Calculated properties

According to B2GP-PLYP-D3(BJ)//ωB97X-D3(BJ), the gas-phase dissociative electron attachment e⁻ + WCp(NO) → W(NO) + Cp⁻ (remark: not checked against measurements; a ground state's spin is unsure) has a thermochemical threshold energy at 0 K of 2.73 eV.
At the CCSD(T)//ωB97X-D3(BJ) level, the gas-phase dissociative ionization e⁻ + GaH3(py) → GaH2(py)⁺ + H + 2 e⁻ (py: pyridine) (remark: not checked against measurements) shows a thermochemical threshold energy at 0 K of 8.59 eV.